First-principles data

TiSrO3 (space group #160) / rigid-ion Morse (force field) (remark: doubtful) / min. optical phonon freq. at Γ (imag. as negative) 169.7 cm⁻¹
SnGe6Pb (space group #6) / GFN1-xTB (tight binding) / min. optical phonon freq. at Γ (imag. as negative) 19.29 cm⁻¹
Li2K2GeSe4 (space group #70) / DFT-PBE / min. optical phonon freq. at Γ (imag. as negative) 20.28 cm⁻¹ / mean clamped-ion dielectric constant 5.325 / n_∞ (orientational average) 2.308
In2GaAlSb4 (space group Cm) / PET-MAD-S 1.6+D3(BJ) (machine-learned potential) / min. optical phonon freq. at Γ (imag. as negative) 36.57 cm⁻¹
Th2SbN2 (space group #139), under biaxial strain of -3% in the (001) plane / DFT-r2SCAN / min. optical phonon freq. at Γ (imag. as negative) 70.68 cm⁻¹
Ge3Si (space group #115), +1% axial strain in the [001] direction / Tersoff (force field) / min. optical phonon freq. at Γ (imag. as negative) 170.3 cm⁻¹
NbTaTiN3 (space group #25) / PET-MAD-S 1.6 (machine-learned potential) / min. optical phonon freq. at Γ (imag. as negative) 137.2 cm⁻¹
GaN, at the lattice parameters of AlN / DFT-PBEsol / min. optical phonon freq. at Γ (imag. as negative) 130.0 cm⁻¹ / mean clamped-ion dielectric constant 5.437 / n_∞ (orientational average) 2.332 / linear birefringence (e-ray index minus o-ray index) 0.019; vs measured: unstrained GaN (P63mc): electronic permittivity = 5.35, refractive index = 2.5 (298 K)
theta-Al2O3, +1% uniaxial deformation along [010], cell otherwise fixed / DFT-PBE / min. optical phonon freq. at Γ (imag. as negative) 191.1 cm⁻¹
Ga3PAs2 (space group #156), under biaxial strain of +1% in the (0001) plane / GFN1-xTB (tight binding) / min. optical phonon freq. at Γ (imag. as negative) 46.86 cm⁻¹
TiSiC2 (space group #186) / DFT-PBE / min. optical phonon freq. at Γ (imag. as negative) 80.92 cm⁻¹
GaIn3Se4 (space group #121), at the lattice parameters of In3GaTe4 / DFT-PBEsol / min. optical phonon freq. at Γ (imag. as negative) -40.18 cm⁻¹